Simulation summary

SCAN run on monoclinic AlGaO3 (C2/m), (100) surface, 11.5 Å film finished: CBM depth below vacuum = 3.15 eV